Simulation summary

According to RPBE-D3//r2SCAN+rVV10, trimethyl(pyrrolidino)silane adsorbed on amorphous SiO2 with 4.1 OH per nm² (coverage 0.69 per nm², intact) (remark: the same calculation in r2SCAN+rVV10 missed its lab check; one small patch, and a learned potential made the glass; the surface is metastable, as it has a lower form; at best metastable, as a reacted form is lower in r2SCAN+rVV10) has an adsorption energy (negative if bound) of -1.20 eV.

According to r2SCAN+rVV10, CH2F2 adsorbed on bare anatase TiO2(101) (coverage 0.86 per nm², intact) (remark: not checked against measurements) has an adsorption energy (negative if bound) of -0.59 eV.

At the HSE06-D3//r2SCAN+rVV10 level, di-sec-butylamine adsorbed on hydroxylated α-Al2O3(0001), with 15.3 bridging OH per nm² (coverage 0.73 per nm², intact) (remark: not checked against measurements) shows an adsorption energy (negative if bound) of -0.98 eV.

According to r2SCAN+rVV10, HF adsorbed on the clean, buckled-dimer Ge(100)-p(2×2) surface (coverage 0.78 per nm², intact) (remark: this method missed its lab check) has an adsorption energy (negative if bound) of -0.32 eV.